With SevenNet-0 (machine-learned potential), we obtain for a (010)-oriented PtNiGe2 surface (P2_1/m, no. 11) (7.2 Å film) a surface energy σ of 0.90 J/m². With r²SCAN, we obtain for a (100)-oriented TiTaAl4 surface (P2/m, no. 10) (6.0 Å film) (remark: doubtful: it includes the strain energy of another functional's geometry) a surface energy σ of 1.87 J/m². Calculations on the (001) surface of Ruddlesden-Popper Sr2TiO4 (I4/mmm) (6.3 Å film) with WC (remark: doubtful: it includes the strain energy of another functional's geometry) yield a surface energy σ of 0.83 J/m². With SCAN, we obtain for a (11-20)-oriented Ga2AlPAs2 surface (P3m1, no. 156) (8.0 Å film) (remark: doubtful: it includes the strain energy of another functional's geometry) a surface energy σ of 0.80 J/m². With PET-MAD-S 1.6 (machine-learned potential), we obtain for a (110)-oriented HP3-SiS2 surface (11.7 Å film) a surface energy σ of 0.66 J/m². With PBEsol, we obtain for the (11-20) surface of ZnSnN2 (R3m) (6.8 Å film) (remark: doubtful: it includes the strain energy of another functional's geometry) a surface energy σ of 1.43 J/m². Calculations on a (100)-oriented ordered Hf0.5Ti0.5O2 surface (P2_1, no. 4) (4.9 Å film) with PBEsol yield a surface energy σ of 1.32 J/m². With RPBE, we obtain for a (100)-oriented PtNiSi2 surface (Pmn2_1, no. 31) (7.0 Å film) (remark: doubtful: it includes the strain energy of another functional's geometry) a surface energy σ of 1.42 J/m². With PBEsol, we obtain for a (010)-oriented ZrPtSi surface (Pnma, no. 62) (5.9 Å film) (remark: doubtful: it includes the strain energy of another functional's geometry) a surface energy σ of 2.50 J/m². Calculations on a (001)-oriented C49-TiSi2 surface (9.0 Å film) with LDA (remark: doubtful: it includes the strain energy of another functional's geometry) yield a surface energy σ of 1.99 J/m². Calculations on a (010)-oriented AuGa surface (Pnma, no. 62) (3.7 Å film) with r²SCAN (remark: doubtful: it includes the strain energy of another functional's geometry) yield a surface energy σ of 0.91 J/m². Calculations on a (10-10)-oriented Ta5NbN6 surface (P-62m, no. 189) (4.5 Å film) with r²SCAN (remark: doubtful: it includes the strain energy of another functional's geometry) yield a surface energy σ of 3.59 J/m². Calculations on a (001)-oriented rutile IrO2 surface (6.3 Å film) with LDA yield a surface energy σ of 3.10 J/m². With PBE, we obtain for the (110) surface of zinc-blende GaP (F-43m) (3.8 Å film) a surface energy σ of 0.57 J/m². Experiment gives the (110) surface of GaP (F-43m) a surface energy of 1.9 J/m² (zinc-blende, (110) face). With PBE+D2, we obtain for a (11-20)-oriented ordered AlP0.5As0.5 surface (P3m1, no. 156) (11.9 Å film) (remark: doubtful: it includes the strain energy of another functional's geometry) a surface energy σ of 0.87 J/m². Calculations on a (001)-oriented rock-salt YN surface (Fm-3m, no. 225) (7.3 Å film) with PBEsol yield a surface energy σ of 1.14 J/m². With PBEsol, we obtain for a (010)-oriented ordered NbAs1.5P0.5 surface (Cm, no. 8) (5.0 Å film) a surface energy σ of 1.82 J/m². Calculations on a (100)-oriented MgHg3ZnTe5 surface (Imm2, no. 44) (9.1 Å film) with r²SCAN (remark: doubtful: it includes the strain energy of another functional's geometry) yield a surface energy σ of 0.21 J/m². Calculations on a (010)-oriented InSn surface (C2/m, no. 12) (8.5 Å film) with PBEsol yield a surface energy σ of 0.52 J/m². With PBE, we obtain for a (11-20)-oriented Ti2InC MAX phase surface (6.2 Å film) (remark: doubtful: it includes the strain energy of another functional's geometry) a surface energy σ of 2.26 J/m². With PBEsol, we obtain for a (11-20)-oriented WC-type ZrS surface (3.5 Å film) (remark: doubtful: it includes the strain energy of another functional's geometry) a surface energy σ of 1.57 J/m². Calculations on a (100)-oriented KAgSb2S4 surface (C2, no. 5) (6.8 Å film) with PBE+D4 (remark: doubtful: it includes the strain energy of another functional's geometry) yield a surface energy σ of 0.19 J/m². Calculations on the (11-20) surface of CdHgSSe (R3m) (8.6 Å film) with r²SCAN yield a surface energy σ of 0.28 J/m². With r²SCAN, we obtain for a (11-20)-oriented TaRu surface (R-3m, no. 166) (8.7 Å film) (remark: doubtful: it includes the strain energy of another functional's geometry) a surface energy σ of 2.35 J/m². Calculations on a (0001)-oriented Te surface (P3_121, no. 152) (6.0 Å film) with PBE (remark: doubtful: it includes the strain energy of another functional's geometry) yield a surface energy σ of 0.20 J/m². Calculations on a (001)-oriented TiGeO4 surface (P2_1/c, no. 14) (4.9 Å film) with PBEsol yield a surface energy σ of 1.05 J/m². Calculations on the (001) surface of ZrOS (P213) (8.5 Å film) with PBEsol yield a surface energy σ of 1.49 J/m². Calculations on the (110) surface of zinc-blende CuCl (F-43m) (16.9 Å film) with PBE (remark: doubtful: it includes the strain energy of another functional's geometry) yield a surface energy σ of -0.30 J/m². With r²SCAN, we obtain for a (100)-oriented ordered NaCl0.6Br0.4 surface (C2/m, no. 12) (9.1 Å film) (remark: doubtful: it includes the strain energy of another functional's geometry) a surface energy σ of 0.25 J/m². With PW91, we obtain for a (111)-oriented antifluorite Mg2Ge surface (18.4 Å film) (remark: doubtful: it includes the strain energy of another functional's geometry) a surface energy σ of 0.57 J/m². With PET-MAD-S 1.6 (machine-learned potential), we obtain for a (11-20)-oriented GaAl2SbAs2 surface (P3m1, no. 156) (6.3 Å film) a surface energy σ of 0.71 J/m². Calculations on a (100)-oriented SrCu2O3 surface (Pmmn, no. 59) (8.0 Å film) with PBEsol (remark: doubtful: it includes the strain energy of another functional's geometry) yield a surface energy σ of 0.92 J/m².